Task: estimate the GGA-PBEsol result for PtNi2 (P-3m1).
Answer: net magnetic moment 0.56 μB per atom

Task: estimate the r²SCAN result for SrMnOsO4 (I4mm).
Answer: net magnetic moment 0.76 μB per atom